Calculated properties

- the reaction RuCl4* + SiH3* → RuCl3* + SiH3Cl* on Ru/Si-terminated CsCl-type RuSi(110): harmonic transition-state theory on rev-vdW-DF2 (remark: this method missed its lab check on barriers; the saddle is only one stage's, and another may be higher; DFT didn't follow the whole path) log10(kf/s⁻¹) at 200 °C, per site at unit coverages 6.7, log10(kf/s⁻¹) at 300 °C, per site at unit coverages 7.8, log10(kf/s⁻¹) at 400 °C, per site at unit coverages 8.6, log10 of the reverse rate constant in s⁻¹ at 300 °C, per site at unit coverages 4.8
- the aqueous oxidation of the Ge-H bond of Ge(SiH3)F2-H (a cluster model of SiGe) by HO2⁻, 3 further explicit waters, etchant at 1 mol/L, multistep oxidation: PBE0-D3(BJ)/SMD//B3LYP-D4 (remark: this method missed its lab check; the change with temperature is unreliable; ωB97M-V's barriers for Ge and SiGe are far above those from measured etch rates) log10 of the reaction rate per bond in 1/s from the Eyring equation at 80 °C with 1 M etchant -2.4
- amorphous SiO2 with 4.1 OH per nm², etch step (*O)3Si(OH) + HF(g) → (*O)3SiF + H2O(g) (HF replacing OH), at a site where one Si atom starts bonded to O at 1.60, O at 1.63, O at 1.64, O at 1.64 Å, 1.45 nm² cell: r²SCAN+rVV10 (remark: not checked against measurements; one patch of a glass that a learned potential made; one site of one small amorphous model; the surface is metastable, as it has a lower form) initial-state adsorption energy E_ads (negative values indicate binding) -0.56 eV, E_rxn, isolated reactants to isolated products -0.26 eV, reaction energy ΔE = E(separated products) − E(separated reactants), best site found -0.31 eV, energy of reaction from the isolated reactants to the adsorbed products, without desorption -0.63 eV, desorption energy of the gaseous reaction product 0.37 eV
- missing oxygen atom in amorphous Ga-Zn oxide with an Ga-to-Zn atomic ratio of 1:1, n = 32 electron-trap sites, EF = E_CBM: DD-PBE0 (remark: a learned potential made the glass; not checked against measurements) percentage of sites with q = 0 as the lowest-energy charge state 97 %, percentage of sites with q = +2 as the lowest-energy charge state 3 %
- boron nitride (space group F-43m, no. 216), Ge substituting for N at an intrinsic stacking fault (ISF) on (111), defect charge of -1: HSE06 on r²SCAN geometries (remark: not checked against measurements) dopant segregation energy at the site closest to the fault plane, taken from the side of the polar fault with the lower dopant energy, negative values meaning segregation is favored -0.237 eV
- bare anatase TiO2(101) slab, ordered monolayer of the phosphonic acid C4H11O3P (R-PO(OH)2 → RPO3H* + H*, R = butyl, H* on a surface anion), grafting density 3.45 molecules/nm², 2 per simulation cell: rev-vdW-DF2 number of gauche defects in the tails 0 per cell, mean count of surface attachment bonds 1.5 per molecule, mean bonding distance between oxygen in the molecule and titanium in the surface 2.01 Å
- Al(CH3)3Cl adsorbed on Al/Ir-terminated IrAl(110): r²SCAN+rVV10//rev-vdW-DF2 (remark: the same calculation in rev-vdW-DF2 missed its lab check) E_f (vs. Al(s), CH4(g), HCl(g), H2(g)) -0.54 eV
- surface reaction AlHI_ads → AlI_ads + H_ads on Al3Sc(111), Al/Sc termination: RPBE//rev-vdW-DF2 (remark: no saddle, as the path falls straight to the products) ΔE_max of the proposed path vs. adsorbed reactant 0.38 eV
- Si-terminated TiSi(210) slab with SiH2Cl2 adsorbed (bulk axes b < c < a): rev-vdW-DF2 ΔZPE of adsorption -0.02 eV, net Bader charge of the adsorbate -0.90 e, ΔWF on adsorption, 0.97 nm² per adsorbate 0.20 eV, highest-frequency harmonic mode of the adsorbate 2146 cm⁻¹
- CF2 adsorbed on amorphous Si2N2O with 1.7 NH2, 3.4 OH and 3.4 NH per nm², coverage 0.85 per nm², intact: ωB97M-V//r²SCAN+rVV10 (remark: not checked against measurements; one small patch, and a learned potential made the glass; the surface is metastable, as it has a lower form; at best metastable, as a reacted form is lower in r2SCAN+rVV10) binding energy to the surface (negative if bound) -0.60 eV
- amorphous-phase ZrO2, one H2 molecule: rev-vdW-DF2 on r²SCAN+rVV10 geometries (remark: not checked against measurements; a learned potential made the glass; for the intact gas, which may also react with the glass; in some cells the gas reacts beyond the saddle, or a lower path may be missing) energy barrier for permeation from the gas phase to the highest saddle point on the most favourable path through the glass, median across 5 simulation cells 2.02 eV, migration barrier from the lowest-energy site to the highest saddle point on the most favorable path through the glass, median across 5 simulation cells 1.71 eV
- TiO2 in the α-PbO2 structure with 1 Ti replaced by Zn and 1 oxygen vacancy in a cell of 12 formula units, stress-free P1 structure, lowest-energy arrangement identified: r²SCAN+rVV10 (remark: not checked against measurements; the α-PbO2-type cell's phonons weren't tested) min. lattice const. 4.527 Å, length of the intermediate cell axis 4.917 Å, longest unit-cell edge 5.514 Å, cell volume per formula unit 30.69 Å³, maximum displacement from an ideal lattice site 0.28 Å
- 4H-silicon carbide (space group P63mc, no. 186), Ga-for-C substitution (Ga_C), 4H, hexagonal carbon site, -1 charge state, electron-phonon scattering neglected, isotropic average: HSE06 (partly with r²SCAN force constants) + T-matrix and Boltzmann transport (remark: the same calculation in r2SCAN missed its lab check on dopants that give free carriers; the defect's scattering is probably a little low; rough, as it's largely extrapolated to long waves) phonon heat conductivity for 1 × 10²¹ defects per cubic centimeter at room temperature 69.8 W/m·K
- P21/c phase of Hf0.75Zr0.25O2, fully relaxed, single Hf24Zr8O64 SQS: r²SCAN+rVV10 (remark: not checked against measurements) energy relative to the polar orthorhombic Pca2_1 phase -41.5 meV per formula unit
- trinickel silicide (space group Pm-3m, no. 221), N interstitial migration: PBEsol on rescaled r²SCAN geometries (remark: not checked against measurements; reaching this path from the most stable site may cost more) migration barrier for 3D diffusion without ZPE correction 1.35 eV, activation energy for three-dimensional migration including r2SCAN zero-point energy 1.31 eV
- amorphous oxide with a metal composition of In:Ga:Zn = 1:4:1, O atom (bonded to 2 Ga and 1 Zn; 3.44 Å from the defect) at an O vacancy holding two H (charge 0; as two H on metals; the missing O was bonded to 3 Ga; nearest metals Ga at 1.8 Å, Ga at 2.0 Å, Ga at 2.4 Å, Ga at 2.8 Å and Zn at 3.2 Å): LAK on r²SCAN geometries (remark: such values missed their lab check; a learned potential made the glass) ¹⁷O quadrupolar coupling constant C_Q 4.74 MHz